Calculated properties

harmonic transition-state theory on RPBE//rev-vdW-DF2 predicts that Al(CH3CH(CH3)O)I(ads) → Al(CH3CH(CH3)O)(ads) + I(ads) on γ-TiAl(110) (Al termination) has a 200 °C forward rate constant, log10(k/s⁻¹) of 5.1, a 300 °C forward rate constant, log10(k/s⁻¹) of 6.4, a 400 °C forward rate constant, log10(k/s⁻¹) of 7.3 and a log10(k_rev/s⁻¹) at 300 °C, per site at unit coverages of 9.7.

harmonic transition-state theory on RPBE//rev-vdW-DF2 gives the reaction Al(N(CH3)2)(CH3)* → Al(N(CH3)2)* + CH3* on Mo(321) a 200 °C forward rate constant, log10(k/s⁻¹) of 9.5, a 300 °C forward rate constant, log10(k/s⁻¹) of 10.0, a 400 °C forward rate constant, log10(k/s⁻¹) of 10.3 and a log10(k_rev/s⁻¹) at 300 °C, per site at unit coverages of 4.2.

harmonic transition-state theory on optB88-vdW//rev-vdW-DF2 predicts that the surface reaction ScHI2_ads → ScI2_ads + H_ads on Al3Sc(111), Al/Sc termination (remark: the same calculation in rev-vdW-DF2 missed its lab check on barriers) has a 200 °C forward rate constant, log10(k/s⁻¹) of 11.1, a 300 °C forward rate constant, log10(k/s⁻¹) of 11.5, a 400 °C forward rate constant, log10(k/s⁻¹) of 11.8 and a log10(k_rev/s⁻¹) at 300 °C, per site at unit coverages of 11.2.

harmonic transition-state theory on rev-vdW-DF2 gives the surface reaction CH2NH_ads → CHNH_ads + H_ads on TiN(100), N/Ti termination (remark: this method missed its lab check on barriers) a 200 °C forward rate constant, log10(k/s⁻¹) of 0.3, a 300 °C forward rate constant, log10(k/s⁻¹) of 2.2, a 400 °C forward rate constant, log10(k/s⁻¹) of 3.6, a log10(k_rev/s⁻¹) at 300 °C, per site at unit coverages of 8.1 and a log₁₀ of the surface reaction probability per collision from the gas phase at 300 °C of -5.6.

harmonic transition-state theory on optB88-vdW//rev-vdW-DF2 gives the reaction CH2C(CH2)NC* → CH2CCH2* + CN* on Ni/Si-terminated NiSi(111) (remark: the same calculation in rev-vdW-DF2 missed its lab check on barriers) a 200 °C forward rate constant, log10(k/s⁻¹) of 5.5, a 300 °C forward rate constant, log10(k/s⁻¹) of 7.0, a 400 °C forward rate constant, log10(k/s⁻¹) of 8.0 and a log10(k_rev/s⁻¹) at 300 °C, per site at unit coverages of 1.6.

harmonic transition-state theory on RPBE//rev-vdW-DF2 predicts that the reaction Ru(EtCp)(dmpd)* + O* → Ru(CH3C(CH)CHC(CH2)CH3)(EtCp)* + OH* on Ru(0001) precovered with 5.0 O per nm² (1.59 nm² cell, dmpd: 2,4-dimethylpentadienyl) (remark: may be too fast, as any rise to the separated fragments isn't counted) has a base-10 logarithm of the per-site forward rate constant in s⁻¹ at 200 °C and unit coverages of -1.5, a base-10 logarithm of the per-site forward rate constant in s⁻¹ at 300 °C and unit coverages of 1.0 and a base-10 logarithm of the per-site forward rate constant in s⁻¹ at 400 °C and unit coverages of 2.8.

harmonic transition-state theory on r2SCAN+rVV10//rev-vdW-DF2 gives the loss of one H atom from adsorbed CH2CH to the Cu(111) surface, leaving CH2C* and H* (remark: the same calculation in rev-vdW-DF2 missed its lab check on barriers) a 200 °C forward rate constant, log10(k/s⁻¹) of 4.4, a 300 °C forward rate constant, log10(k/s⁻¹) of 5.9, a 400 °C forward rate constant, log10(k/s⁻¹) of 7.0 and a log10(k_rev/s⁻¹) at 300 °C, per site at unit coverages of 7.2.

harmonic transition-state theory on optB88-vdW//rev-vdW-DF2 predicts that the loss of one H atom from adsorbed CH3C(CH2)OH to the Ir(111) surface, leaving CH3C(CH)OH* and H* (remark: the same calculation in rev-vdW-DF2 missed its lab check on barriers) has a 200 °C forward rate constant, log10(k/s⁻¹) of 7.8, a 300 °C forward rate constant, log10(k/s⁻¹) of 8.8, a 400 °C forward rate constant, log10(k/s⁻¹) of 9.5, a log10(k_rev/s⁻¹) at 300 °C, per site at unit coverages of 7.7 and a log₁₀ of the surface reaction probability per collision from the gas phase at 300 °C of 0.0.

harmonic transition-state theory on optB88-vdW//rev-vdW-DF2 predicts that SiF2I2* → SiF2I* + I* on the Si-terminated tetragonal WSi2(112) surface (remark: the same calculation in rev-vdW-DF2 missed its lab check on barriers) has a 200 °C forward rate constant, log10(k/s⁻¹) of 10.6, a 300 °C forward rate constant, log10(k/s⁻¹) of 10.9, a 400 °C forward rate constant, log10(k/s⁻¹) of 11.2, a log10(k_rev/s⁻¹) at 300 °C, per site at unit coverages of -2.3 and a log₁₀ of the surface reaction probability per collision from the gas phase at 300 °C of -0.8.

harmonic transition-state theory on r2SCAN+rVV10//rev-vdW-DF2 gives the reaction RhCl(CO)2* + Al* → Rh(CO)2* + AlCl* on Rh(211) (remark: the same calculation in rev-vdW-DF2 missed its lab check on barriers; a lower path, on which other bonds change too, may exist; the slab's lower magnetic state isn't used) a base-10 logarithm of the per-site forward rate constant in s⁻¹ at 200 °C and unit coverages of 8.7, a base-10 logarithm of the per-site forward rate constant in s⁻¹ at 300 °C and unit coverages of 9.4, a base-10 logarithm of the per-site forward rate constant in s⁻¹ at 400 °C and unit coverages of 9.9 and a log10(k_rev/s⁻¹) at 300 °C, per site at unit coverages of 5.0.

harmonic transition-state theory on rev-vdW-DF2 gives hydrogen atom transfer from adsorbed cyclo[CH2CH2CHCHCH] to the Al/Ni-terminated NiAl(110) surface to leave adsorbed cyclopentadiene (remark: this method missed its lab check on barriers) a 200 °C forward rate constant, log10(k/s⁻¹) of 8.1, a 300 °C forward rate constant, log10(k/s⁻¹) of 9.1, a 400 °C forward rate constant, log10(k/s⁻¹) of 9.8 and a log10(k_rev/s⁻¹) at 300 °C, per site at unit coverages of 8.1.

harmonic transition-state theory on rev-vdW-DF2 gives surface decomposition of Al(C2H5)2Br* to Al(C2H5)2* + Br* on the Al termination of Al3Ta(110) (remark: this method missed its lab check on barriers) a 200 °C forward rate constant, log10(k/s⁻¹) of 8.3, a 300 °C forward rate constant, log10(k/s⁻¹) of 9.0, a 400 °C forward rate constant, log10(k/s⁻¹) of 9.6, a log10(k_rev/s⁻¹) at 300 °C, per site at unit coverages of 11.3 and a log₁₀ of the surface reaction probability per collision from the gas phase at 300 °C of 0.0.

harmonic transition-state theory on optB88-vdW//rev-vdW-DF2 predicts that scission of surface-bound CH2CN into surface-bound CH2 and CN on the Co/Si termination of CoSi(100) (remark: the same calculation in rev-vdW-DF2 missed its lab check on barriers) has a 200 °C forward rate constant, log10(k/s⁻¹) of 2.2, a 300 °C forward rate constant, log10(k/s⁻¹) of 4.0, a 400 °C forward rate constant, log10(k/s⁻¹) of 5.2 and a log10(k_rev/s⁻¹) at 300 °C, per site at unit coverages of 6.5.

harmonic transition-state theory on RPBE//rev-vdW-DF2 predicts that *CHCCH → *CHC + *CH on the Si-terminated (111) facet of CoSi2 has a 200 °C forward rate constant, log10(k/s⁻¹) of -1.1, a 300 °C forward rate constant, log10(k/s⁻¹) of 1.3, a 400 °C forward rate constant, log10(k/s⁻¹) of 3.0 and a log10(k_rev/s⁻¹) at 300 °C, per site at unit coverages of 10.3.

harmonic transition-state theory on RPBE//rev-vdW-DF2 predicts that hydrogen loss from adsorbed SiHCl (SiHCl* → SiCl* + H*) on the Mo/Si-terminated (110) slab of tetragonal MoSi2 (remark: the path may rise further; the barrier may be far too high, as the path may not begin at the reactant's lowest pose; only an estimate, as no saddle converged) has a 200 °C forward rate constant, log10(k/s⁻¹) of 7.8, a 300 °C forward rate constant, log10(k/s⁻¹) of 8.8, a 400 °C forward rate constant, log10(k/s⁻¹) of 9.5 and a log10(k_rev/s⁻¹) at 300 °C, per site at unit coverages of 8.3.

harmonic transition-state theory on optB88-vdW//rev-vdW-DF2 predicts that bond cleavage in COOH* yielding CO2* + H* on ε-TaN(10-11) terminated by N atoms (remark: the same calculation in rev-vdW-DF2 missed its lab check on barriers) has a 200 °C forward rate constant, log10(k/s⁻¹) of 10.2, a 300 °C forward rate constant, log10(k/s⁻¹) of 10.6, a 400 °C forward rate constant, log10(k/s⁻¹) of 10.9 and a log10(k_rev/s⁻¹) at 300 °C, per site at unit coverages of -0.6.